Computed values

Co3O4 in Fd-3m, neutral N interstitial, 28-atom cell / MS2 / net spin moment of the cell 1 μB / largest spin moment on one atom 2.622 μB
wurtzite InP, (11-20)-oriented surface, slab thickness = 8.4 Å / DFT-r2SCAN / electron affinity 3.76 eV; vs experiment: InP (F-43m): electron affinity 4.38 eV (p-type)